First-principles data

formula & space group & case & theory & result \\
\hline
Sn₄Pt₃RhCa₂ & P4̄m2 & neutral calcium vacancy (V_Ca), 30-atom cell & rev-vdW-DF2 & DOS near EF (about ±0.4 eV) 0.481 states/eV per atom \\
Sn₄RhLa₂ & Amm2 & (010) slab, 4.6 Å film & PBEsol & avg. NN distance rNN 2.835 Å; slab thickness between the outermost nuclei 3.181 Å; shortest interatomic distance 2.646 Å \\